First-principles data

r2SCAN meta-GGA gives Y6SbP2Se3 (space group C2/m, No. 12) an absorption of a small sphere in water (400 to 700 nm) of 11 μm²/μm³ and an absorption of a small sphere in water (700 to 1350 nm) of 21 μm²/μm³.
r2SCAN meta-GGA gives Mg3IrPt2In3 (space group P-62m) an absorption of a small sphere in water (400 to 700 nm) of 23 μm²/μm³ and an absorption of a small sphere in water (700 to 1350 nm) of 4.4 μm²/μm³.
r2SCAN meta-GGA gives NaCdGe (space group Imm2, No. 44) an absorption of a small sphere in water (400 to 700 nm) of 9.5 μm²/μm³ and an absorption of a small sphere in water (700 to 1350 nm) of 5.0 μm²/μm³.
r2SCAN meta-GGA predicts that Sc2AuAl (space group Amm2, No. 38) has an absorption of a small sphere in water (400 to 700 nm) of 23 μm²/μm³ and an absorption of a small sphere in water (700 to 1350 nm) of 5.4 μm²/μm³.
r2SCAN meta-GGA gives VNiP2 (space group Pnma) an absorption of a small sphere in water (400 to 700 nm) of 11 μm²/μm³ and an absorption of a small sphere in water (700 to 1350 nm) of 4.8 μm²/μm³.
r2SCAN meta-GGA predicts that Ba3O2F (space group Immm) has an absorption of a small sphere in water (400 to 700 nm) of 4.9 μm²/μm³ and an absorption of a small sphere in water (700 to 1350 nm) of 56 μm²/μm³.
r2SCAN meta-GGA gives Y3MgRhPt2Zn2 (space group Amm2, No. 38) an absorption of a small sphere in water (400 to 700 nm) of 20 μm²/μm³ and an absorption of a small sphere in water (700 to 1350 nm) of 5.4 μm²/μm³.
r2SCAN meta-GGA gives Sr3Pt8Ag (space group R3m, No. 160) an absorption of a small sphere in water (400 to 700 nm) of 19 μm²/μm³ and an absorption of a small sphere in water (700 to 1350 nm) of 4.9 μm²/μm³.
r²SCAN+rVV10 predicts that NbNiTeSe (space group Pmna, No. 53) has an absorption of a small sphere in water (400 to 700 nm) of 11 μm²/μm³ and an absorption of a small sphere in water (700 to 1350 nm) of 5.0 μm²/μm³.
r2SCAN meta-GGA predicts that Hf2Co3Ru (space group R-3m, No. 166) has an absorption of a small sphere in water (400 to 700 nm) of 11 μm²/μm³ and an absorption of a small sphere in water (700 to 1350 nm) of 3.7 μm²/μm³.
r2SCAN meta-GGA gives Zn7Ga3 (space group C2/m) an absorption of a small sphere in water (400 to 700 nm) of 5.6 μm²/μm³ and an absorption of a small sphere in water (700 to 1350 nm) of 2.5 μm²/μm³.
r²SCAN+rVV10 gives SrMnGaP (space group P4/nmm, No. 129) an absorption of a small sphere in water (400 to 700 nm) of 26 μm²/μm³ and an absorption of a small sphere in water (700 to 1350 nm) of 6.3 μm²/μm³.
r2SCAN meta-GGA gives Ta3PtN (space group Cmcm, No. 63) an absorption of a small sphere in water (400 to 700 nm) of 12 μm²/μm³ and an absorption of a small sphere in water (700 to 1350 nm) of 4.3 μm²/μm³.
r2SCAN meta-GGA predicts that ScRhIn (space group Pnma, No. 62) has an absorption of a small sphere in water (400 to 700 nm) of 13 μm²/μm³ and an absorption of a small sphere in water (700 to 1350 nm) of 4.8 μm²/μm³.
r2SCAN meta-GGA gives Au2SnSb (space group P4/mmm, No. 123) an absorption of a small sphere in water (400 to 700 nm) of 6.5 μm²/μm³ and an absorption of a small sphere in water (700 to 1350 nm) of 1.8 μm²/μm³.
r2SCAN meta-GGA gives Ti5Si2Te (space group I4/mcm, No. 140) an absorption of a small sphere in water (400 to 700 nm) of 16 μm²/μm³ and an absorption of a small sphere in water (700 to 1350 nm) of 5.6 μm²/μm³.